Computed values

Task: estimate the r2SCAN meta-GGA result for neutral antisite Sc on the Ru sublattice in GaRuSc [No. 189] (relative to the pure elements, supercell of 27 atoms).
Answer: energy of formation 0.90 eV

Q: What does SevenNet-0 (machine-learned potential) give for neutral antisite Bi on the Sr sublattice in ZrBi₂SrO₆ [No. 146] (relative to the pure elements, supercell of 40 atoms)?
A: The energy of formation is 4.54 eV.

Task: estimate the r2SCAN meta-GGA result for the (100) surface of RbIO2F2 [Pca21] (8.4 Å film).
Answer: surface energy 0.22 J/m²

Q: What does GGA-PBEsol give for a Se substitutional on In in In₂Si₂O₇ [No. 12] (1 in every 6 substituted)?
A: The total spin magnetic moment of the cell is 1 Bohr magnetons and the largest single-site spin moment (m_max) is 0.372 Bohr magnetons.

Q: What does HSEsol give for GeO₂ (100) [No. 33] (5.2 Å thick film)?
A: The ionisation energy is 9.46 eV.

Q: What does r2SCAN meta-GGA give for an Ir substitutional on Pt in PtHfGe [No. 157] (1 in every 9 substituted)?
A: The lattice parameter c is 3.887 angstrom and the per-atom volume change ΔV/V_0 is -0.108 %.

Task: estimate the HSE06 hybrid DFT result for Al₃Ni₂CoZr₂Hf [No. 38].
Answer: formation enthalpy -0.57 eV atom⁻¹

Task: estimate the HSE06 hybrid DFT result for HfTi3As2P2 [P3m1].
Answer: N(E) within ~0.2 eV of E_F 0.249 states/eV per atom

Q: What does LDA (VWN) give for BiSc₂Y₂Te₃ [No. 65] (remark: doubtful: it includes the strain energy of another functional's geometry)?
A: The excess enthalpy over a mechanical mixture of Cmmm Sc₄BiTe₃ and Cmmm Y₄BiTe₃ is 26.31 meV/atom.

Task: estimate the GGA-PBEsol result for a neutral H-site vacancy (9-fold site) in hexagonal ErH₃ (24-atom supercell).
Answer: average nearest-neighbor outward relaxation at the defect site -0.039 angstrom and maximum host-atom displacement 0.134 angstrom

Q: What does r2SCAN meta-GGA give for CaRuO3 [R-3c] (remark: doubtful)?
A: The formation enthalpy is -2.05 eV atom⁻¹.

Task: estimate the GGA-PBEsol result for the (10-10) surface of La3CoAl3Sn2 [P-62m] (19.2 Å film).
Answer: surface energy 0.94 J/m²

Task: estimate the HSE06 hybrid DFT result for a Ga substitutional on Al (next to 2 P and 2 Sb) in AlIn₂PSb₂ [No. 8] (1 in every 6 substituted).
Answer: computed largest energy gap near the Fermi level 0.665 eV and computed electronic gap between occupied and empty levels 0.665 eV

Task: estimate the r2SCAN meta-GGA result for a Be substitutional on Si in TaSi₂ [No. 151] (1 in every 18 substituted).
Answer: N(E) within ~0.4 eV of E_F 0.261 states/eV per atom

Task: estimate the HSE06+D3 result for an ultrathin sheet of MoW₂S₄Te₂ [No. 8] (2-layer-thick film).
Answer: computed E_g (direct) 1.006 eV

Task: estimate the r2SCAN meta-GGA result for a Pb substitutional on Bi in CuBi₂O₄ [No. 130] (1 in every 8 substituted) (remark: not the ground state).
Answer: a-axis lattice constant 8.446 angstrom, lattice parameter c 5.887 angstrom, average distance from the impurity site to the 4 nearest atoms 2.399 angstrom and per-atom volume change ΔV/V_0 -0.577 %

Q: What does optB88-vdW give for a Rh substitutional on Si in B20 NiSi (1 in every 16 substituted) (remark: doubtful: it includes the strain energy of another functional's geometry)?
A: The energy of substitution is -2.11 eV.

Q: What does SevenNet-l3i5 (machine-learned potential) give for a Fe substitutional on Mo in MoN [No. 156] (1 in every 18 substituted)?
A: The energy of substitution is 0.47 eV.

Task: estimate the r2SCAN meta-GGA result for fluorite PuO₂ (remark: doubtful).
Answer: N(E) within ~0.4 eV of E_F 0.776 states/eV per atom and spin polarization around the Fermi energy 100 %

Q: What does GGA-PBEsol give for a Ca substitutional on K in AuK₂Br₄ [No. 123] (1 in every 8 substituted)?
A: The energy of substitution is -1.47 eV.

Q: What does MS-B86bl give for Ga₂ScLa [No. 123]?
A: The N(E) within ~0.4 eV of E_F is 0.613 states/eV per atom.

Task: estimate the PBE0 result for a neutral Ge vacancy (6-fold site) in HfGe4SiN8 [R3m] (28-atom cell) (remark: doubtful: the moment doesn't fit the electron count, so bands are partly filled on this k-mesh).
Answer: computed largest energy gap near the Fermi level 0.583 eV, computed electronic gap between occupied and empty levels 0.000 eV, total spin magnetic moment of the cell 1.75 Bohr magnetons and largest single-site spin moment (m_max) 0.680 Bohr magnetons

Task: estimate the WC result for a F substitutional on N in zinc-blende GaN (1 in every 16 substituted).
Answer: computed largest energy gap near the Fermi level 1.050 eV and computed electronic gap between occupied and empty levels 1.050 eV
When undoped GaN (zincblende, F-43m) is measured, the band gap is 3.28 eV.

Task: estimate the HSE06 hybrid DFT result for BiRh₄Sr₂Sb₃ [No. 21].
Answer: N(E) within ~0.4 eV of E_F 0.472 states/eV per atom